crystal	functional	remark	result
silicon oxynitride glass (SiO0.598N0.935)	r²SCAN with HSE06's shift	a learned potential made the glass	calculated optical band gap (Tauc) 4.72 eV; n(633 nm) 1.831
amorphous Sb46Ge5Te31Se18	r²SCAN with HSE06's shift	a learned potential made the glass; this method failed a lab check: Tauc gap, between like materials	calculated optical band gap (Tauc) 0.563 eV
calcium silicon aluminum oxynitride glass (Ca0.4Si0.4Al0.2O0.947N0.368)	r²SCAN with HSE06's shift	a learned potential made the glass	calculated optical band gap (Tauc) 5.05 eV; n(633 nm) 1.774
amorphous La31Al7Te62 oxide	r²SCAN with HSE06's shift	a learned potential made the glass	calculated optical band gap (Tauc) 3.74 eV; n(633 nm) 2.038
amorphous Sb42Se33Te25	r²SCAN with HSE06's shift	a learned potential made the glass; this method failed a lab check: Tauc gap, between like materials	calculated optical band gap (Tauc) 0.957 eV
amorphous Si31Zr24Al23Ba22 oxide	r²SCAN with HSE06's shift	a learned potential made the glass	calculated optical band gap (Tauc) 5.78 eV; n(633 nm) 1.762
hafnium yttrium strontium oxynitride glass (Hf0.8Y0.12Sr0.08O1.697N0.108)	r²SCAN with HSE06's shift	a learned potential made the glass	calculated optical band gap (Tauc) 4.61 eV; n(633 nm) 2.065
Ti0.52Ta0.3Al0.18O2.06 glass	r²SCAN with HSE06's shift	a learned potential made the glass	calculated optical band gap (Tauc) 4.13 eV; n(633 nm) 2.191
amorphous Y76Zr24 oxide	r²SCAN with HSE06's shift	a learned potential made the glass	calculated optical band gap (Tauc) 5.34 eV; n(633 nm) 2.029
Hf0.72Mg0.23Y0.05O1.75 glass	r²SCAN with HSE06's shift	a learned potential made the glass	calculated optical band gap (Tauc) 5.52 eV; n(633 nm) 2.013
In0.52Zn0.25Zr0.13W0.1O1.59 glass	r²SCAN with HSE06's shift	a learned potential made the glass	calculated optical band gap (Tauc) 3.31 eV; n(633 nm) 2.098
Ge0.47Te0.27Se0.26 glass	r²SCAN with HSE06's shift	a learned potential made the glass; this method failed a lab check: Tauc gap, between like materials	calculated optical band gap (Tauc) 0.655 eV
amorphous Si50Al37Mg13 oxide	r²SCAN with HSE06's shift	a learned potential made the glass	calculated optical band gap (Tauc) 6.08 eV; n(633 nm) 1.561
Te0.72In0.18Sb0.1 glass	r²SCAN with HSE06's shift	a learned potential made the glass; this method failed a lab check: Tauc gap, between like materials	calculated optical band gap (Tauc) 0.739 eV
La0.72Ti0.19Nb0.09O1.69 glass	r²SCAN with HSE06's shift	a learned potential made the glass	calculated optical band gap (Tauc) 4.69 eV; n(633 nm) 2.128
Zr0.62La0.22Ti0.16O1.89 glass	r²SCAN with HSE06's shift	a learned potential made the glass	calculated optical band gap (Tauc) 4.56 eV; n(633 nm) 2.180